Ti vacancy in a stack of orthorhombic Hf0.5Zr0.5O2 between TiN(111) electrodes, in the terminating plane of the electrode at interface 1, site with 3 N, 1 O and 1 Zr bonded neighbors, sheet density 6.3×10¹³ cm⁻²; r²SCAN (remark: one site in one model; the defect moves or rebonds away from this site; includes another atom's leaving its site; includes a wider rearrangement of the stack; not checked against measurements); formation energy at the electrode's Fermi level (against hcp Ti): 1.17 eV
clean (110) surface of molybdenum, reaction MoOF4 → MoOF3* + F* at a full inhibitor layer of acetylacetone (enol) (bound by Hacac → C5H7O2* + ½ H2; 3.3 per nm²), less one molecule per cell,, 10 Pa gas pressure, 1.54 nm² cell; transition-state theory on rev-vdW-DF2//r2SCAN+rVV10 (remark: not checked against measurements; an upper limit; its electronic state is in doubt; with estimated vibrations); log10 of the reaction probability per impingement at T = 400 °C: 0.0
SiO2 (P3121), cleavage on the (10-11) plane, α-quartz structure, a corrugated cut whose sides interlock by 0.76 Å, with O outermost on both sides; PBEsol on rescaled r2SCAN geometries (remark: not checked against measurements; this cut was chosen for its relaxed work, and a flat one may break fewer bonds; the indices depend on the axes' setting, which may be turned 180° about c from the usual one); rigid decohesion energy (sum over both surfaces, no relaxation): 5.64 J/m²; ideal cleavage strength (rigid separation, estimated at the opening where the r2SCAN stress peaks): 43.0 GPa
NbPtGe (Pnma), r2SCAN structure, axes b < a < c; HSE06; ρ₀λ product along a (constant mean free path approximation): 21.5 ×10⁻¹⁶ Ω m²; ρλ along the b axis at constant λ: 23.5 ×10⁻¹⁶ Ω m²; c-axis ρ₀λ figure of merit in the constant-mean-free-path approximation: 19.6 ×10⁻¹⁶ Ω m²; constant-mean-free-path ρλ (harmonic mean over the three principal axes): 21.4 ×10⁻¹⁶ Ω m²
surface V_Si on ZrSi(010) (CrB prototype, Si termination), bulk-terminated, minimum-surface-energy termination; PBEsol (remark: not checked against measurements); effective formation energy, measured from the perfectly stoichiometric bulk crystal at 300 °C: 1.65 eV
formation of Hf(SiCl₂F)F₃ from HfF₄ and SiCl₂ via gas-phase insertion; ωB97M-V//ωB97X-D3(BJ) (remark: this method missed its lab check on transition metals' reaction enthalpies); enthalpy change of the reaction at 298 K: -51.2 kJ/mol; ΔrG(100 °C, 1 bar): 4.2 kJ/mol; ΔrG(200 °C, 1 bar): 20.0 kJ/mol; ΔrG(300 °C, 1 bar): 35.9 kJ/mol; ΔrG(400 °C, 1 bar): 51.7 kJ/mol
the gas-phase reaction Zr(OMe)4(NH2Me) → Zr(OMe)4 + MeNH2; a collision-limit estimate on ωB97M-V//PBE0-D3(BJ) (remark: not checked against measurements); common logarithm of an upper bound on the high-pressure-limit rate constant in s⁻¹ at 200 °C: 10.2; common logarithm of an upper bound on the high-pressure-limit rate constant in s⁻¹ at 300 °C: 11.4; common logarithm of an upper bound on the high-pressure-limit rate constant in s⁻¹ at 400 °C: 12.2
hydroxylated wurtzite ZnO(0001), with 5.6 bridging OH per nm², reaction O-H* + O-GaMe2* → (O)2GaMe* + CH4 (later ligand exchange; following O-H* + GaMe3 → O-GaMe2* + CH4; the grafted Ga is bonded to one O and one OH of the surface), 1.08 nm² cell; transition-state theory on ωB97M-V//r2SCAN+rVV10 (remark: r2SCAN+rVV10 missed its lab check on barriers; may be largely strain; the polar slab has an unscreened field); lg(k/s⁻¹), intermediate → TS, at 100 °C: -3.8; lg(k/s⁻¹), intermediate → TS, at 200 °C: -0.4; lg(k/s⁻¹), intermediate → TS, at 300 °C: 1.8; lg(k/s⁻¹), intermediate → TS, at 400 °C: 3.3
reaction Ru(acac)3* + H* → Ru(acac)2* + Hacac* on Ru(10-15), Hacac: acetylacetone (enol), acac: acetylacetonate; harmonic transition-state theory on RPBE//rev-vdW-DF2 (remark: a lower path, on which other bonds change too, may exist; the barrier may be far too high, as the path may not begin at the reactant's lowest pose; only an estimate, as no saddle converged); log10(kf/s⁻¹) at 200 °C, per site at unit coverages: -8.9; log10(kf/s⁻¹) at 300 °C, per site at unit coverages: -5.1; log10(kf/s⁻¹) at 400 °C, per site at unit coverages: -2.4; log10(k_rev/s⁻¹) at 300 °C, per site at unit coverages: -14.0
amorphous HfO₂ with 6.7 OH/nm², reaction O-[C3H9Si]* + Hf(OtBu)4 → O-Hf(OtBu)3* + [C3H9Si]OtBu (Hf(OtBu)4 = tetrakis(tert-butoxo)hafnium) at a full inhibitor layer of (dimethylamino)trimethylsilane (bound by SiMe3(NMe2) + H* → SiC3H9* + C2H7N; 2.5 per nm²), less one molecule per cell,, 10 Pa gas pressure, 1.19 nm² cell; transition-state theory on HSE06-D3(BJ)//r2SCAN+rVV10 (remark: not checked against measurements; an unconfirmed saddle; crowded by its periodic images; one patch of a glass that a learned potential made; with estimated vibrations); log10(k/s⁻¹) from the adsorbed state at 250 °C: -11.4
the reaction SiClF2* → SiClF* + F* on Ni/Si-terminated NiSi(010) (axes b < a < c); optB88-vdW//rev-vdW-DF2 (remark: not checked against measurements); reaction energy at infinite separation of the adsorbed species: -0.47 eV
polar orthorhombic (Pca21) Hf0.5Zr0.5O2 with Ce on 12.5% of the cation sites, stress-free, one quasi-random Hf14Zr14Ce4O64 cell, single domain, axis 1 the long one and 3 along the polarization as counted from fluorite; r2SCAN+rVV10 (remark: not checked against measurements); elastic tensor component C44: 86 GPa; elastic tensor component C55: 83 GPa; elastic tensor component C66: 117 GPa